Computed values

Si(001)-(2×1) surface terminated with hydrogen except at the reaction site, band of the Si-Si stretch of SiH2 bonded to Cl and Si (mixed with the motion of the slab's own bonds; one mode per cell) at the reacting site after the step SiH2Cl2(g) → SiH2Cl* + Cl* (at the two atoms of one dimer (bare Si and bare Si)), simulation cell of 2.4 nm²
functional: DFT (PBEsol)
remark: the product may have lower forms
mean length of the stretching bonds: 2.337 Å

a-SiO2 with 4.1 surface OH sites per nm², band of the Si-O stretch of OH bonded to Mo and Si (mixed with the motion of the slab's own bonds; one mode per cell) at the reacting site before the step O-H* + O-MoCl4* → (O)2MoCl3* + HCl (earlier: MoCl5 binds at O-H and loses Cl as HCl), simulation cell of 1.5 nm²
functional: r2SCAN+rVV10
remark: one small patch, and a learned potential made the glass
mean length of the stretching bonds: 1.666 Å
Cartesian force constant between the bond's two atoms (along the bond): 19.4 eV/Å²

β-Si3N4(0001) with NH2 and NH coverages of 6.0 and 6.0 nm⁻², band of the Si-C stretch of CH3 bonded to Si (mixed with the skeletal bend at Si bonded to C and three N; the higher in wavenumber of 2 such; one mode per cell) at the reacting site after the step N-H* + SiMe2(NMe2)2 → N-SiMe(NMe2)2* + CH4, simulation cell of 1.5 nm²
functional: DFT (PBEsol)
remark: the product may have lower forms
mean length of the stretching bonds: 1.873 Å